Computed values

clean W(110) surface, MoF6 adsorbed on a full inhibitor layer of (dimethylamino)trimethylsilane (bound by SiMe3(NMe2) → SiC5H14N* + ½ H2; 2.0 per nm²), less one molecule per cell,, 1.48 nm² supercell by r2SCAN+rVV10 (remark: not checked against measurements) => molecular adsorption energy, E(surface + molecule) − E(surface) − E(molecule) -4.11 eV